DFT results

PET-MAD-S 1.6 (machine-learned potential) predicts that scheelite calcium tungsten oxide (-0.75% (001) biaxial strain) has a strain-induced change in total energy of 0.860 meV/atom and a ⟨σ∥⟩ (tension positive) of -1.426 GPa.
HSE06+D3(BJ) gives monoclinic Al2S3 (aluminium sulphide) (C2/m) (-3% (001) biaxial strain) a calculated smallest valence-to-conduction band gap at the same k-point of 3.317 eV, a strain-induced change in total energy of 17.00 meV/atom and a ⟨σ∥⟩ (tension positive) of -4.409 GPa. As measured, unstrained Al2S3 (P61) has a band gap of 4.1 eV.